DFT results

HSE06 on r2SCAN geometries run on a-InGaZnO (In:Ga:Zn = 3:2:1), O atom (bonded to 1 In, 1 Ga and 1 Zn; to 2 In, 1 Ga and 1 Zn without the defect; 3.78 Å from the defect) at an O vacancy (charge 0; the missing O was bonded to 3 In and 1 Zn; nearest metals In at 1.9 Å, Zn at 1.9 Å, In at 2.1 Å, In at 3.2 Å and Zn at 3.5 Å) (remark: such values missed their lab check; a learned potential made the glass; it may ionize in a larger cell) finished: ¹⁷O quadrupolar coupling constant C_Q = 4.59 MHz
r2SCAN run on a-InGaZnO (In:Ga:Zn = 1:4:1), O atom (neighbours Ga at 1.86 Å (which has 4 O), Ga at 1.94 Å (5 O), Zn at 2.05 Å (4 O), Zn at 2.17 Å (4 O); 2.48 Å from the defect) at an O vacancy holding one H (charge -1; as H on metal; the missing O was bonded to 3 Ga and 1 Zn; nearest metals Ga at 1.5 Å, Ga at 1.8 Å, Zn at 2.2 Å, Ga at 2.4 Å and Zn at 3.4 Å) (remark: such values missed their lab check; a learned potential made the glass; it may ionize in a larger cell; metals trap two of the electrons, and in HSE06 such forms are almost never as stable as charge +1) finished: ¹⁷O quadrupolar coupling constant C_Q = -3.13 MHz, ηQ = 0.45